Computed values

## Ir(C2H4)F5 adsorbed on Ir(111)
rev-vdW-DF2 results
nearest surface Ir distance from adsorbate F: 2.09 angstrom
Ir–C bond length in the adsorbate: 2.12 angstrom
r(C–C) within the adsorbate: 1.41 angstrom
max. Ir-F bond length (adsorbate): 2.08 angstrom